Calculated properties

Q: What does GGA-PBEsol give for a Sn_Bi center in Ca4BiTe2I (I4/mmm) (1 in 4) (remark: doubtful)?
A: The substitution energy E_sub is 1.51 eV.

Task: estimate the r²SCAN+D3(BJ) result for a Sb_Zr center (next to 6 S) in Zr3S3Se2Te (P3m1) (1 in 12).
Answer: length of lattice vector a 3.770 angstrom, unit cell dimension c 18.30 angstrom, average distance from the dopant site to its 6 nearest neighbors 2.631 angstrom and per-atom volume change ΔV/V0 0.428 %

Task: estimate the r²SCAN result for a neutral V_Ga center in InGaAs2 (P-4m2) (32-atom cell).
Answer: mean outward displacement of first-shell atoms from the defect site -0.169 angstrom and maximum host-atom displacement 0.212 angstrom

Q: What does HSE give for a neutral Li_i center in Ba3InS4Cl (I4/mcm) (36-atom cell)?
A: The maximum host-atom displacement is 0.556 angstrom.